DFT results

r2SCAN+rVV10 run on a single Mo adatom on Ru(0001) with Pd in a quarter of its top layer (remark: the added element's arrangement is assumed) finished: shortest distance to an Ru atom at the transition state of the lowest-barrier hop = 2.13 Å, elevation above the unadsorbed surface's outermost atom at the activated state of the easiest hop = 1.64 Å, Bader charge at the saddle point for the most favorable hop = 0.56 e, magnitude of the adatom's Hirshfeld magnetic moment (spin only) at the easiest hop's transition state = 0.61 μ_B
rev-vdW-DF2 run on single Al atom adsorbed on clean RuAl(110) finished: closest Ru separation at the energetically most favourable adsorption site = 2.41 Å, height above the topmost atom of the clean surface at the most stable adsorption site = 1.86 Å, net atomic charge from Bader analysis at the most stable site = 0.94 e, magnitude of the adatom's Hirshfeld magnetic moment (spin only) at the lowest-energy site = 0.00 μ_B